First-principles data

According to HSE06, Os on Hf's site in monoclinic HfO2 (P21/c) (charge -1, spin 1/2, about C1 symmetry, nucleus: Os with 6 O at 2.01 to 2.21 Å, part of the defect and with the most spin) (remark: transition-metal guests' couplings missed their lab check; the orbital term is left out, and may be large; the isotropic part lacks core polarization; in a test radical the isotropic part was over 25% off the all-electron value) has an Os-189 anisotropic HFCC b (A∥ = a + 2b) of 68.7 MHz.